## ScNb2Si2 (space group P4/mbm)
r²SCAN+D3(BJ)+SOC results
density of states within about 0.4 eV of the Fermi level: 0.450 states/eV per atom

## CuMn2Sn2 (space group P2/c), Bi substituting for Sn (6-fold site), 1 in 12
r²SCAN results
density of states within about 0.4 eV of the Fermi level: 0.523 states/eV per atom
spin polarisation near the Fermi level: -27.56 %
net spin moment of the cell: 39.42 μB
largest spin moment on one atom: 3.660 μB

## zinc-blende gallium(III) nitride (space group F-43m), Cd_Ga center, site fraction 1/16
GGA-PBEsol results
substitution energy: 3.70 eV

## Al3NP2 (space group P63mc), V_Al^0 center (next to 4 P), 48-site supercell
r²SCAN+D3(BJ)-ATM results
calculated gap between filled and empty levels: 0.000 eV

## Zr4AlC2Sb (11-20) surface (space group P-6m2), 6.7 Å thick film
SOGGA results
remark: doubtful: it includes the strain energy of another functional's geometry
surface energy: 2.08 J/m2

## zircon-type LuVO4 (space group I41/amd), In substituting for V, 1 in 6
GGA-PBEsol results
remark: doubtful: the cell isn't fully relaxed
net spin moment of the cell: 0.667 μB
largest spin moment on one atom: 0.091 μB

## CuNi3Sn2Sb (space group Cm)
r²SCAN results
lowest optical phonon at the zone centre (negative if imaginary): 84.00 cm⁻¹

## InSb5Te9 (space group P3m1), V_Te^0 center (site 5 of 9), pure-element reservoirs, 45-atom supercell
optB86b-vdW results
remark: doubtful: it includes the strain energy of another functional's geometry
defect formation energy: 1.51 eV

## Sr3Mg2 (space group P4/mmm), V_Sr^0 center (site 1 of 4), 40-atom simulation cell, Mg-rich chemical potentials
SevenNet-0 (machine-learned potential) results
defect formation energy: 0.94 eV

## InGa3Se2S2 (space group P-3m1), neutral Ga vacancy (next to 1 In and 3 S), 48-atom cell
r²SCAN+D3(BJ) results
remark: doubtful
net spin moment of the cell: 0.375 μB
largest spin moment on one atom: 0.031 μB

## NbMo (space group P4/nmm)
GGA-PBEsol results
volume: 16.3 Å³/atom

## Na2ScCrSe4 (space group P2/m), Co substituting for Cr, 1 in 4
HSEsol results
net spin moment of the cell: 9 μB
largest spin moment on one atom: 3.190 μB